First-principles data

With r2SCAN, we obtain for triclinic NaLiCaMo6Se8 (P1) a B_0 of 40 GPa.